Computed values

zinc-blende InP in F-43m was studied in MPB, on r2SCAN with the gap of HSE06, where its least pitch of two waveguides at 1550 nm equals 1208 nm.